Calculated properties

Compound	Space group	Case	Theory	Result
Al3PAs2	#156	-	LDA	softest optical mode frequency at q = 0 (negative if unstable) 68.28 cm-1
scandium aluminum oxide ScAlO3	#161	+3% biaxial strain parallel to (0001)	rigid-ion Morse (force field)	softest optical mode frequency at q = 0 (negative if unstable) 193.3 cm-1
Ruddlesden-Popper Sr2SnO4	I4/mmm	-	PBEsol	softest optical mode frequency at q = 0 (negative if unstable) 81.22 cm-1
hafnium niobium carbide HfNbC2	#123	-	PBE	softest optical mode frequency at q = 0 (negative if unstable) 185.7 cm-1
tantalum tungsten carbide TaWC2	#123	-	PET-OMat-S (machine-learned potential)	softest optical mode frequency at q = 0 (negative if unstable) 58.95 cm-1
magnesium cadmium manganese oxide MgCdMn2O4	#6	-	MACE-MPA-0 (machine-learned potential)	softest optical mode frequency at q = 0 (negative if unstable) 66.56 cm-1
barium strontium fluoride BaSrF4	#129	-	PBEsol	softest optical mode frequency at q = 0 (negative if unstable) 64.21 cm-1; direction-averaged optical dielectric constant 2.357; orientationally averaged refractive index in the long-wavelength limit 1.535; birefringence (ne − no) 0.002
B19 TiPd	#51	+3% [010] uniaxial strain	PBE	softest optical mode frequency at q = 0 (negative if unstable) 76.17 cm-1